DFT results

When trigonal C4PbSi3 (P3m1, trigonal) (-0.75% [11-20] uniaxial strain) is calculated with PBEsol, the energy relative to the unstrained cell is 0.763 meV/atom and the uniaxial stress, positive in tension is -2.639 GPa. We ran MACE-MPA-0 (machine-learned potential) on tetragonal AsIn3Sb2 (I-4m2, tetragonal) ((100)-plane biaxial strain: +1.5%, cell clamped out of plane) and found that its energy relative to the unstrained cell is 4.702 meV/atom and its mean in-plane stress, positive in tension is 1.440 GPa. We ran PET-MAD-S 1.6 (machine-learned potential) on Pb3ZrTi2O9 (Pmm2) (+1% biaxial strain in the (001) plane, other dimensions held) and found that its energy relative to the unstrained cell is 2.542 meV/atom and its mean in-plane stress, positive in tension is 2.948 GPa. When rhombohedral Se2Te3Zn5 (R3m, rhombohedral) (biaxially strained by -3.6% in the (0001) plane) is calculated with PBEsol, the energy relative to the unstrained cell is 25.29 meV/atom and the mean in-plane stress, positive in tension is -4.473 GPa. We ran rigid-ion Morse (force field) on orthorhombic MgO4Zn3 (Amm2, orthorhombic) (-2% [010] uniaxial strain) and found that its energy relative to the unstrained cell is 1.555 meV/atom and its uniaxial stress, positive in tension is -1.966 GPa. When TlSe-type GaInSe2 (biaxially strained by +1.5% in the (110) plane) is calculated with LDA, the energy relative to the unstrained cell is 2.576 meV/atom and the mean in-plane stress, positive in tension is 1.126 GPa. We ran LDA on orthorhombic bismuth selenide bromide (BiSeBr) (Pnma, orthorhombic) (-1.6% [100] uniaxial strain) and found that its energy relative to the unstrained cell is 0.305 meV/atom and its uniaxial stress, positive in tension is -0.215 GPa. We ran PET-OMat-S (machine-learned potential) on macedonite (lead(II) titanate) (biaxially strained by -2% in the (110) plane) (remark: doubtful: it relaxed to a cell whose proportions differ from the given one's by over 8%) and found that its energy relative to the unstrained cell is 5.752 meV/atom and its mean in-plane stress, positive in tension is -3.440 GPa. When a 2D sheet of HfSTe (both in-plane lattice constants changed by +1%) is calculated with PBE, the energy relative to the unstrained cell is 1.636 meV/atom and the mean in-plane stress, positive in tension is 0.662 N/m. We ran PET-MAD-S 1.6 (machine-learned potential) on monoclinic C8Si7Sn (Pm, monoclinic) (under +6.75% shear between [010] and [001]) and found that its energy relative to the unstrained cell is 21.15 meV/atom and its shear stress is 9.219 GPa. When tetragonal Al2LaO6Y (I-42m, tetragonal) ((001)-plane biaxial strain: +3%, cell clamped out of plane) is calculated with PBE, the energy relative to the unstrained cell is 21.69 meV/atom and the mean in-plane stress, positive in tension is 10.30 GPa. We ran PBEsol on cubic O6Pb2SnTi (Fm-3m, cubic) (+2% [110] uniaxial strain) and found that its energy relative to the unstrained cell is 1.874 meV/atom and its uniaxial stress, positive in tension is 2.872 GPa. We ran PBE on In6SbAs2P3 (P31m) (+2% biaxial strain in the (0001) plane, other dimensions held) and found that its energy relative to the unstrained cell is 8.470 meV/atom and its mean in-plane stress, positive in tension is 2.229 GPa. When Ta4Ti3C7 (Cm) (-3% biaxial strain in the (001) plane, other dimensions held) is calculated with PBEsol (remark: doubtful), the energy relative to the unstrained cell is 50.28 meV/atom. We ran LDA on tetragonal Al3Co (P4/mmm, tetragonal) (biaxially strained by +2.4% in the (001) plane) (remark: doubtful) and found that its energy relative to the unstrained cell is 10.70 meV/atom. When orthorhombic Al2As3Ga2Sb (Fmm2, orthorhombic) (under +5.4% shear between [001] and [010]) is calculated with GFN1-xTB (tight binding), the energy relative to the unstrained cell is 6.926 meV/atom and the shear stress is 1.800 GPa. We ran PBEsol on hexagonal BaCF2O3Zn (P6_3/m, hexagonal) (biaxially strained by +1.5% in the (10-10) plane) and found that its energy relative to the unstrained cell is 1.364 meV/atom and its mean in-plane stress, positive in tension is 1.459 GPa. We ran rigid-ion Morse (force field) on orthorhombic O4SiSn (Cmmm, orthorhombic) (biaxially strained by +0.8% in the (001) plane) and found that its energy relative to the unstrained cell is 1.923 meV/atom and its mean in-plane stress, positive in tension is 3.785 GPa. When orthorhombic HfO8Ti3 (C222, orthorhombic) (+2.4% [010] uniaxial strain) is calculated with GFN1-xTB (tight binding), the energy relative to the unstrained cell is 1.155 meV/atom and the uniaxial stress, positive in tension is 1.444 GPa. We ran PET-MAD-S 1.6+D3(BJ) (machine-learned potential) on a 2D sheet of HfS2Se6Sn3 (both in-plane lattice constants changed by +0.75%) and found that its energy relative to the unstrained cell is 1.183 meV/atom and its mean in-plane stress, positive in tension is 0.607 N/m. When tetragonal titanium orthosilicate (TiSiO4) (I-4, tetragonal) (biaxially strained by -0.5% in the (110) plane) is calculated with PET-OMat-S (machine-learned potential), the energy relative to the unstrained cell is 0.278 meV/atom and the mean in-plane stress, positive in tension is -0.420 GPa. We ran CHGNet 0.3.0 (machine-learned potential) on rhombohedral CoRh (R-3m, rhombohedral) (+2% [1-100] uniaxial strain, lateral dimensions fixed) and found that its energy relative to the unstrained cell is 4.739 meV/atom and its uniaxial stress, positive in tension is 5.543 GPa. When tetragonal Ge3Si (P-4m2, tetragonal) (biaxially strained by -3% in the (100) plane) is calculated with PBEsol, the energy relative to the unstrained cell is 21.96 meV/atom and the mean in-plane stress, positive in tension is -5.239 GPa. When monoclinic GeNi2Pt2Si3 (Pm, monoclinic) (biaxially strained by -1.6% in the (100) plane) is calculated with PBEsol (remark: doubtful), the energy relative to the unstrained cell is 6.168 meV/atom. When monoclinic MoS2Se6W3 (Pm, monoclinic) (+3% [010] uniaxial strain) is calculated with MACE-MPA-0+D3(BJ) (machine-learned potential), the energy relative to the unstrained cell is 10.45 meV/atom and the uniaxial stress, positive in tension is 5.370 GPa. We ran GFN1-xTB (tight binding) on anatase titanium(IV) oxide (biaxially strained by +0.75% in the (001) plane) and found that its energy relative to the unstrained cell is 0.769 meV/atom and its mean in-plane stress, positive in tension is 1.564 GPa. When GeSi2N4 (Cc) (+0.5% uniaxial strain along [010]) is calculated with GFN1-xTB (tight binding), the energy relative to the unstrained cell is 0.198 meV/atom and the uniaxial stress, positive in tension is 1.168 GPa. We ran PBEsol on monoclinic AlAs5GaIn3 (Cm, monoclinic) (-0.5% [010] uniaxial strain) and found that its energy relative to the unstrained cell is 0.170 meV/atom and its uniaxial stress, positive in tension is -0.425 GPa. When BaSrZr2O6 (Imm2) (-3% biaxial strain in the (010) plane, other dimensions held) is calculated with SevenNet-l3i5+D3(BJ) (machine-learned potential), the energy relative to the unstrained cell is 34.31 meV/atom and the mean in-plane stress, positive in tension is -13.43 GPa. When lanarkite (O5Pb2S) (biaxially strained by +1% in the (001) plane) is calculated with PET-OMAD-S (machine-learned potential), the energy relative to the unstrained cell is 0.874 meV/atom and the mean in-plane stress, positive in tension is 0.876 GPa. When a 2D sheet of diarsenic triselenide (As2Se3) (uniaxial Δa/a0 = +2.4% at fixed transverse dimensions, with a the shortest lattice vector) is calculated with PBEsol, the energy relative to the unstrained cell is 3.781 meV/atom and the uniaxial stress, positive in tension is 1.482 N/m. When rhombohedral AlCu7 (R-3m, rhombohedral) (biaxially strained by -2.4% in the (11-20) plane) is calculated with EAM (force field), the energy relative to the unstrained cell is 11.18 meV/atom and the mean in-plane stress, positive in tension is -6.211 GPa.